Simulation summary

compound & space group & case & theory & lowest Γ-point phonon frequency excluding acoustic modes (imaginary reported as negative) [cm-1] \\
\hline
ZrSe$_2$Br$_2$ & C2/m, monoclinic & -3.6% biaxial strain in the (001) plane, other dimensions held & MACE-MPA-0+D3(BJ) (machine-learned potential) & 59.00 \\